Simulation summary

An O atom (bonded to 1 In and 2 Zn; 3.36 Å from the defect) at an O vacancy (charge 0; the missing O was bonded to 1 In and 2 Zn; nearest metals In at 2.0 Å, Zn at 2.2 Å, Zn at 2.6 Å, Ga at 3.1 Å and Ga at 3.3 Å) in InGaZnO4 in a low-density amorphous state at 4.75 g/cm³ was studied in HSE06 on r2SCAN geometries (remark: such values missed their lab check; a learned potential made the glass; includes a lasting rearrangement of the glass), where its ¹⁷O QCC (C_Q) equals 4.34 MHz.